Calculated properties

Within DFT (PBEsol), W in Im-3m is found to have a density of states within about 0.2 eV of the Fermi level of 0.449 states/eV per atom, a mean Fermi velocity of 8.231 10⁵ m/s, a shear modulus (Hill average) of 158.0 GPa, a Young's modulus (Hill average) of 407.9 GPa, an elastic constant C11 of 546.4 GPa and an elastic constant C12 of 215.4 GPa. Experiment gives it a shear modulus of 150 GPa (soft), a Young's modulus of 400 GPa (bulk), a C11 of 501 GPa (cubic, single crystal, 293 K) and a C12 of 198 GPa (cubic, single crystal, 293 K).
ZrMoN2 in R-3m (on the lattice of ZrTiN2) was studied in DFT (PBEsol), where its density of states within about 0.2 eV of the Fermi level equals 0.496 states/eV per atom and its mean Fermi velocity equals 5.324 10⁵ m/s.
Within MS2, ZrTiVN3 in No. 156 (-1.6% strain applied along the [1-100] axis) is found to have a density of states within about 0.2 eV of the Fermi level of 0.488 states/eV per atom.
TaPtSe4 in P2/m was studied in vdW-DF, where its density of states within about 0.2 eV of the Fermi level equals 0.576 states/eV per atom.